Compound	System	Method	Remark	Result
reaction of RhH(CO)4 with PH3 to form Rh(PH2)(CO)4 and H2 in the gas phase	-	PW6B95-D3(BJ)//ωB97X-D3(BJ)	the same calculation in ωB97M-V missed its lab check on transition metals' reaction enthalpies	reaction enthalpy at 298 K 1.1 kJ/mol
the gas-phase protolysis Si(CH3)4 + CH3SH → Si(CH3)3(SCH3) + CH4	-	ωB97M-V//ωB97X-D3(BJ)	-	reaction enthalpy at 298 K -63.3 kJ/mol; Gibbs energy of reaction at 100 °C and 1 bar -61.5 kJ/mol; Gibbs energy of reaction at 200 °C and 1 bar -60.3 kJ/mol; Gibbs energy of reaction at 300 °C and 1 bar -59.0 kJ/mol; Gibbs energy of reaction at 400 °C and 1 bar -57.6 kJ/mol
gas-phase protolysis Hf(N(CH3)2)3Cp + N2H4 → Hf(N(CH3)2)2(NH2NH)Cp + HN(CH3)2	-	ωB97M-V//ωB97X-D3(BJ)	this method missed its lab check on transition metals' reaction enthalpies	reaction enthalpy at 298 K -25.3 kJ/mol; Gibbs energy of reaction at 100 °C and 1 bar -24.7 kJ/mol; Gibbs energy of reaction at 200 °C and 1 bar -25.3 kJ/mol; Gibbs energy of reaction at 300 °C and 1 bar -26.0 kJ/mol; Gibbs energy of reaction at 400 °C and 1 bar -26.8 kJ/mol
protonolysis channel of the gas-phase ZrCl4 + (CH3)3CNH2 reaction leading to Zr((CH3)3CNH)Cl3 + HCl	-	CCSD(T)//ωB97X-D3(BJ)	the same calculation in ωB97M-V missed its lab check on transition metals' reaction enthalpies	reaction enthalpy at 298 K 53.2 kJ/mol
gas-phase oxidative addition Ru(cod)(CO)2 + CH3CH2I → Ru(C2H5)(cod)I(CO)2	cod: 1,5-cyclooctadiene	r2SCAN-D4//ωB97X-D3(BJ)	the same calculation in ωB97M-V missed its lab check on transition metals' reaction enthalpies	reaction enthalpy at 298 K -127.4 kJ/mol
the gas-phase insertion TaCl5 + SiHCl → Ta(SiHCl2)Cl4	-	PW6B95-D3(BJ)//ωB97X-D3(BJ)	the same calculation in ωB97M-V missed its lab check on transition metals' reaction enthalpies; an atom bridges the metal and another atom in the product	reaction enthalpy at 298 K -172.8 kJ/mol
reaction of Sn(CH3)4 with CH3OH to form Sn(CH3O)(CH3)3 and CH4 in the gas phase	-	PBE0-D3(BJ)//ωB97X-D3(BJ)	-	reaction enthalpy at 298 K -49.9 kJ/mol
gas-phase protolysis TiCpCl3 + HBr → TiCpBrCl2 + HCl	-	ωB97M-V//ωB97X-D3(BJ)	this method missed its lab check on transition metals' reaction enthalpies	reaction enthalpy at 298 K -1.0 kJ/mol; Gibbs energy of reaction at 100 °C and 1 bar 1.3 kJ/mol; Gibbs energy of reaction at 200 °C and 1 bar 2.0 kJ/mol; Gibbs energy of reaction at 300 °C and 1 bar 2.8 kJ/mol; Gibbs energy of reaction at 400 °C and 1 bar 3.6 kJ/mol
the gas-phase protolysis TaH3Cp2 + N2H4 → TaH2(NH2NH)Cp2 + H2	-	r2SCAN-D4//ωB97X-D3(BJ)	the same calculation in ωB97M-V missed its lab check on transition metals' reaction enthalpies	reaction enthalpy at 298 K 6.7 kJ/mol
reaction of Al(CH3)(NH2)Cl with NH3 to form Al(NH2)2Cl and CH4 in the gas phase	-	CCSD(T)//ωB97X-D3(BJ)	-	reaction enthalpy at 298 K -86.0 kJ/mol
gas-phase protonolysis Al(CH3CH(CH3)O)(CH3)2 + N2H4 → Al(CH3CH(CH3)O)(NH2NH)(CH3) + CH4	-	PW6B95-D3(BJ)//ωB97X-D3(BJ)	-	reaction enthalpy at 298 K -97.1 kJ/mol
reaction of SiHCl2OCH3 with CH3OH to form SiCl2(OCH3)2 and H2 in the gas phase	-	ωB97M-V//ωB97X-D3(BJ)	-	reaction enthalpy at 298 K -107.1 kJ/mol; Gibbs energy of reaction at 100 °C and 1 bar -86.9 kJ/mol; Gibbs energy of reaction at 200 °C and 1 bar -81.4 kJ/mol; Gibbs energy of reaction at 300 °C and 1 bar -76.2 kJ/mol; Gibbs energy of reaction at 400 °C and 1 bar -71.1 kJ/mol
the gas-phase protolysis TiBr2I2 + HI → TiBrI3 + HBr	-	PBE0-D3(BJ)//ωB97X-D3(BJ)	the same calculation in ωB97M-V missed its lab check on transition metals' reaction enthalpies	reaction enthalpy at 298 K 8.5 kJ/mol
gas-phase reaction of NiCl2 with CH3CH(CH3)OH giving Ni(CH3CH(CH3)O)Cl and HCl	-	r2SCAN-D4//ωB97X-D3(BJ)	the same calculation in ωB97M-V missed its lab check on transition metals' reaction enthalpies	reaction enthalpy at 298 K 41.8 kJ/mol
reaction of RuCl4 with N2H4 to form Ru(NH2NH)Cl3 and HCl in the gas phase	-	CCSD(T)//ωB97X-D3(BJ)	the same calculation in ωB97M-V missed its lab check on transition metals' reaction enthalpies; a ground state's spin is unsure; a large T1 diagnostic	reaction enthalpy at 298 K -79.4 kJ/mol
gas-phase abstraction from Zn(CH3)2 by atomic chlorine to form Zn(CH2)(CH3) and HCl	-	ωB97M-V//ωB97X-D3(BJ)	-	reaction enthalpy at 298 K -11.9 kJ/mol; Gibbs energy of reaction at 100 °C and 1 bar -22.9 kJ/mol; Gibbs energy of reaction at 200 °C and 1 bar -26.1 kJ/mol; Gibbs energy of reaction at 300 °C and 1 bar -29.3 kJ/mol; Gibbs energy of reaction at 400 °C and 1 bar -32.5 kJ/mol
WOF4 + HF → W(OH)F5 (addition, gas phase)	-	PW6B95-D3(BJ)//ωB97X-D3(BJ)	not checked against measurements	reaction enthalpy at 298 K -41.2 kJ/mol
gas-phase abstraction Sc(Me-amd)3 + CH3 → Sc(CH3NC(CH2)NCH3)(Me-amd)2 + CH4	Me-amd: N,N'-dimethylacetamidinate	PBE0-D3(BJ)//ωB97X-D3(BJ)	the same calculation in ωB97M-V missed its lab check on transition metals' reaction enthalpies	reaction enthalpy at 298 K -37.0 kJ/mol
the gas-phase protolysis SiH3N(CH3)2 + PH3 → CH3N(CH3)SiH2PH2 + H2	-	r2SCAN-D4//ωB97X-D3(BJ)	-	reaction enthalpy at 298 K -20.1 kJ/mol
the gas-phase ligand exchange SiHBr3 + BH3 → SiH2Br2 + BH2Br	-	r2SCAN-D4//ωB97X-D3(BJ)	not checked against measurements	reaction enthalpy at 298 K -6.1 kJ/mol
gas-phase ligand transfer Sb(N(CH3)2)3 + BH3 -> SbH(N(CH3)2)2 + BH2N(CH3)2	-	PW6B95-D3(BJ)//ωB97X-D3(BJ)	not checked against measurements	reaction enthalpy at 298 K -156.7 kJ/mol
InCl3 + Al(N(CH3)2)3 → In(N(CH3)2)Cl2 + Al(N(CH3)2)2Cl (ligand exchange, gas phase)	-	ωB97M-V//ωB97X-D3(BJ)	not checked against measurements	reaction enthalpy at 298 K 5.9 kJ/mol; Gibbs energy of reaction at 100 °C and 1 bar -3.4 kJ/mol; Gibbs energy of reaction at 200 °C and 1 bar -5.5 kJ/mol; Gibbs energy of reaction at 300 °C and 1 bar -7.5 kJ/mol; Gibbs energy of reaction at 400 °C and 1 bar -9.5 kJ/mol
gas-phase ligand exchange Nb(N(CH3)2)5 + AlH(CH3)2 → NbH(N(CH3)2)4 + Al(N(CH3)2)(CH3)2	-	PW6B95-D3(BJ)//ωB97X-D3(BJ)	not checked against measurements	reaction enthalpy at 298 K -30.0 kJ/mol
the gas-phase silylation Sc(Me-amd)Cp2 + SiH4 → Sc(SiH3)Cp2 + HMe-amd	HMe-amd: N,N'-dimethylacetamidine, Me-amd: N,N'-dimethylacetamidinate	r2SCAN-D4//ωB97X-D3(BJ)	not checked against measurements	reaction enthalpy at 298 K 182.7 kJ/mol
gas-phase ligand exchange Ti(N(CH3)2)2Cl2 + AlCl3 → Ti(N(CH3)2)Cl3 + Al(N(CH3)2)Cl2	-	r2SCAN-D4//ωB97X-D3(BJ)	not checked against measurements	reaction enthalpy at 298 K 1.1 kJ/mol
the gas-phase protolysis Co(tmeda)Cl2 + (CH3)2NNH2 → Co(CH3N(CH3)NH)(tmeda)Cl + HCl	tmeda: tetramethylethylenediamine	PW6B95-D3(BJ)//ωB97X-D3(BJ)	the same calculation in ωB97M-V missed its lab check on transition metals' reaction enthalpies	reaction enthalpy at 298 K 116.4 kJ/mol
the gas-phase ligand exchange Zr(N(CH3)2)4 + SiH2Cl2 → Zr(N(CH3)2)3Cl + SiH2ClN(CH3)2	-	ωB97M-V//ωB97X-D3(BJ)	not checked against measurements	reaction enthalpy at 298 K -100.1 kJ/mol; Gibbs energy of reaction at 100 °C and 1 bar -99.6 kJ/mol; Gibbs energy of reaction at 200 °C and 1 bar -99.8 kJ/mol; Gibbs energy of reaction at 300 °C and 1 bar -100.0 kJ/mol; Gibbs energy of reaction at 400 °C and 1 bar -100.3 kJ/mol
gas-phase abstraction Sc(acac)3 + OH → Sc(CH3C(O)CHC(CH2)O)(acac)2 + H2O	acac: acetylacetonate	r2SCAN-D4//ωB97X-D3(BJ)	the same calculation in ωB97M-V missed its lab check on transition metals' reaction enthalpies	reaction enthalpy at 298 K -106.6 kJ/mol
gas-phase oxidative addition RhCp(CO) + GeH4 → RhH(GeH3)Cp(CO)	-	r2SCAN-D4//ωB97X-D3(BJ)	the same calculation in ωB97M-V missed its lab check on transition metals' reaction enthalpies	reaction enthalpy at 298 K -221.1 kJ/mol
the gas-phase protolysis Ti(N(CH3)2)3Cp + HCl → Ti(N(CH3)2)3Cl + CpH	-	PBE0-D3(BJ)//ωB97X-D3(BJ)	the same calculation in ωB97M-V missed its lab check on transition metals' reaction enthalpies	reaction enthalpy at 298 K -56.1 kJ/mol
vapor-phase conversion of Ru(PF3)4 into RuH2(PF3)4 via H2 oxidative addition	-	PW6B95-D3(BJ)//ωB97X-D3(BJ)	the same calculation in ωB97M-V missed its lab check on transition metals' reaction enthalpies	reaction enthalpy at 298 K -145.2 kJ/mol
gas-phase SiI2(CH3)(N(CH3)2) + HI ⟶ SiI3N(CH3)2 + CH4	-	r2SCAN-D4//ωB97X-D3(BJ)	-	reaction enthalpy at 298 K -63.6 kJ/mol